Calculated properties

Ni5Si in Cm was studied in DFT-r2SCAN, where its volume per atom equals 10.5 A^3/atom.

Sr2Pt8Ge in Amm2 was studied in DFT-r2SCAN, where its volume per atom equals 19.1 A^3/atom.

Within DFT-r2SCAN, LiLu2OsO6 (lithium lutetium osmium oxide) in P2_1/c, monoclinic is found to have a volume per atom of 11.0 A^3/atom.

Within DFT-r2SCAN, Cu4GaP10 (copper gallium phosphide) in R3m, rhombohedral is found to have a volume per atom of 16.9 A^3/atom.